Computed values

Cd₄SSe₂Te (P3m1, #156), P3m1 order with 10% unlike pairs / DFT-PBEsol / V/N: 28.8 A^3/atom
B2 CoAl (Pm-3m), +3% uniaxial strain along [111] / SevenNet-0 (machine-learned potential) / V/N: 11.8 A^3/atom